- VRu$_4$Ga$_3$ in I4/mmm, No. 139: DFT-r2SCAN volume 13.4 Å³/atom
- ScAl$_3$N$_4$ in Cm, No. 8: r2SCAN+rVV10 volume 11.3 Å³/atom
- Y3BCl3 in I4132: DFT-r2SCAN volume 23.0 Å³/atom
- CaFe2O4-type BaGd$_2$O$_4$: DFT-r2SCAN volume 16.1 Å³/atom
- Na$_2$AuAs in Cmcm, No. 63: DFT-r2SCAN volume 22.3 Å³/atom
- Fe3Ni8 in P4/mmm: DFT-r2SCAN volume 10.9 Å³/atom
- double perovskite NiMnSc$_2$O$_6$: r2SCAN+U volume 9.9 Å³/atom
- PrPdAl in P$\bar{6}$2m, No. 189: DFT-r2SCAN volume 21.4 Å³/atom
- Nb2CP in P63/mmc: DFT-r2SCAN volume 13.7 Å³/atom
- Li$_2$Cd$_2$O$_3$ in R$\bar{3}$m, No. 166: DFT-r2SCAN volume 11.0 Å³/atom
- Pb$_{27}$PdTi$_2$O$_{33}$ in P1, No. 1: r2SCAN+rVV10 volume 17.8 Å³/atom
- Mg$_2$Cd$_2$Te$_3$Se in Cm, No. 8: r2SCAN+rVV10 volume 32.2 Å³/atom
- Pt$_5$TlAs in P4/mmm, No. 123: DFT-r2SCAN volume 16.8 Å³/atom
- TlSr$_8$Al$_{11}$O$_{24}$Se$_2$ in P$\bar{4}$, No. 81: DFT-HSE06 volume 17.9 Å³/atom
- Sc$_3$AlC$_4$ in Immm, No. 71: DFT-PBEsol volume 11.3 Å³/atom
- Mg$_{30}$CoVO$_{32}$ in P4/mmm, No. 123: r2SCAN+U volume 9.3 Å³/atom